- dehydrated amorphous SiO2 with strained, exposed Si sites and 1.4 free OH/nm², N atom (bonded to 3 H, and to Si of the surface) of intact adsorbed NH3, coverage 0.69 per nm²: r²SCAN ΔSCF on r²SCAN+rVV10 geometries (remark: not checked against measurements; one small patch, and a learned potential made the glass; the surface is metastable, as it has a lower form) core-level N 1s binding-energy shift (relative to N bonded to 3 H in gaseous NH3) 2.89 eV, initial-state part of the N 1s shift (relative to N bonded to 3 H in gaseous NH3) 4.06 eV, final-state (screening) part of the N 1s shift (relative to N bonded to 3 H in gaseous NH3) -1.17 eV